Si (Fd-3m), ordered alloy with Te on 1 of 16 Si sites, neutral Si15Te cell of symmetry F-43m, in shear on (111) along [11-2], other stresses relaxed by DFT (r2SCAN) → τ_true(γ = 17.5%) 3.84 GPa, τ_true(γ = 21%) 4.49 GPa, τ_true(γ = 24.5%) 5.24 GPa, τ_true(γ = 28%) 6.04 GPa, τ_true(γ = 31.5%) 6.74 GPa, τ_true(γ = 35%) 7.17 GPa
hexagonal AlN (P63mc, #186), wurtzite, (0001)[1-100] shear at a fixed hydrostatic pressure of 4 GPa, other stress components relaxed, stress and strain relative to the hydrostatic state by DFT (r2SCAN) → τ_true(γ = 1.4%) 1.76 GPa, τ_true(γ = 3.5%) 4.36 GPa, τ_true(γ = 7%) 8.48 GPa, τ_true(γ = 10.5%) 12.2 GPa, τ_true(γ = 14%) 15.3 GPa, τ_true(γ = 17.5%) 17.9 GPa